Simulation summary

diamond-cubic Ge in Fd-3m, Mg on Ge's site, at the measured lattice, charge -1, spin 1/2, about Cs symmetry, nucleus: Ge with 4 Ge at 2.45 Å, 3.89 Å from the atom with the most spin
functional: r2SCAN on HSE06 geometries
remark: not fully relaxed; probably depends on the cell's size; sensitive to the k-mesh; the isotropic part lacks core polarization
a_iso(⁷³Ge): -3.56 MHz
b(⁷³Ge) (hyperfine tensor with A∥ = a + 2b): -1.73 MHz